Simulation summary

crystal	space group	system	experimental value	method	remark	E_vac − E_CBM [eV]
ferroelectric orthorhombic hafnium oxide	-	(100) surface, film thickness 10.4 Å	HfO2 (phase not stated): electron affinity = 2.7 eV	r2SCAN	doubtful: the cells may differ in a second way, such as a distortion that only some of them made, so their differences needn't come from the stated change	2.9
tetragonal Pb3STe2	I4/mmm	(100) surface, film thickness 8.9 Å	-	r2SCAN	-	3.9
monoclinic ordered Hf0.5Zr0.5S1.25Se0.75	Cm	2D form, 1 layer thick	-	LDA	-	5.6
InGa2PAs2	Imm2	(100) surface, 4.0 Å film	-	PBEsol	-	3.8
CuPt-ordered GaP0.5As0.5	-	(11-20) surface, film thickness 9.8 Å	-	r2SCAN	-	4.2
In2AlSb3	P3m1	(11-20) surface, 6.8 Å film	-	PBEsol	-	4.6
BeZnSTe	R3m	(11-20) surface, 3.9 Å film	-	HSE06@PBE	-	2.5
orthorhombic ordered Ga0.2Al0.8P	Imm2	(100) surface, film thickness 5.8 Å	-	revPBE+D3(BJ)	-	5.1
Hf2SnS6	C2/m	sheet, 1 layer	-	r2SCAN	-	5.5
wurtzite AlN	P63mc	(10-10) surface, 8.1 Å film	AlN (P63mc): electron affinity = 1.9 eV	PBE	-	3.1
orthorhombic Y2Sc3N5	Immm	(010) surface, film thickness 9.4 Å	-	PBEsol	-	3.0
alpha-lead(II) oxide	-	2D form, 3-layer slab	-	HSE06@PBE	-	2.4
trigonal MgHg2S2Se	P3m1	(11-20) surface, film thickness 6.3 Å	-	HSE06	-	3.9
Ga2AlAs2Sb	Pmn21	(100) surface, 8.2 Å film	-	PBE	-	4.0
monoclinic MnZnCl4	C2/m	2D form, 2-layer slab	-	B3LYP	-	3.4
trigonal ordered In0.5Ga0.5P0.5Sb0.5	P3m1	(11-20) surface, film thickness 4.3 Å	-	PBE	-	3.8
Ga4Te2SeS	-	sheet	-	PBE	doubtful	4.0
monoclinic BiSb3Se2Te4	Cm	2D form, 2-layer slab	-	PBE+D3(BJ)	-	4.4
GeIBr	-	2D form	-	PBEsol	-	4.0
alpha-aluminum hydride	-	(11-20) surface, film thickness 11.2 Å	-	PBE	-	4.9
trigonal ScGaAlN3	P3m1	(11-20) surface, film thickness 4.8 Å	-	PBEsol	-	3.1
trigonal Hg3Zn2CdS3Se3	P31m	(10-10) surface, film thickness 6.2 Å	-	r2SCAN+rVV10	-	4.2
Mg4ZnO5	C2/m	(100) surface, 17.2 Å film	-	LDA	-	4.5
orthorhombic Si2CN4	Aea2	(100) surface, film thickness 11.1 Å	-	PBE	-	2.8
SiO2	C2221	(110) surface, 13.2 Å film	SiO2 (amorphous): electron affinity = 0.9 eV (300 K, approximate)	PBEsol	-	4.5
chalcopyrite copper indium diselenide	I-42d	(110) surface, film thickness 8.2 Å	CuInSe2 (I-42d): electron affinity = 4.6 eV	WC	-	4.2
monoclinic PbCd4S5	C2/m	(010) surface, film thickness 5.8 Å	-	r2SCAN	-	4.7
GeI2 (germanium diiodide)	-	neutral V_I in a sheet, 36-atom supercell	-	PBE	-	4.3
orthorhombic TiSiO4 (titanium orthosilicate)	Cmmm	(010) surface, film thickness 9.5 Å	-	PBEsol+U	-	6.2
Bi2In2As3Br3	Cm	sheet, 1 layer	-	PBE+D3(BJ)	doubtful	4.9
orthorhombic Cu2SO4 (copper(I) sulfate)	Fddd	2D form, 2-layer slab	-	r2SCAN+D3(BJ)	-	3.3
rhombohedral GeSb2Se4	R3m	2D form, 1 layer thick	-	rev-vdW-DF2	doubtful	5.0